First-principles data

Mo<sub>2</sub>OCl<sub>8</sub> (C2/m, monoclinic) was studied in r2SCAN+U+rVV10, where its NN Mo–O separation equals 1.84 angstrom and its NN Mo–Cl separation equals 2.25 angstrom.

C<sub>2</sub>H<sub>7</sub>N (P2<sub>1</sub>/c, monoclinic) was studied in r2SCAN+rVV10, where its NN H–N separation equals 1.02 angstrom and its NN C–H separation equals 1.09 angstrom.

Within r²SCAN, AcP<sub>5</sub> (P2<sub>1</sub>/m, monoclinic) is found to have a shortest P–P distance of 2.16 angstrom and a NN Ac–P separation of 3.16 angstrom.

CuZnSb<sub>2</sub> (P-3m1, trigonal) was studied in r²SCAN, where its NN Cu–Zn separation equals 2.59 angstrom and its NN Cu–Sb separation equals 2.76 angstrom.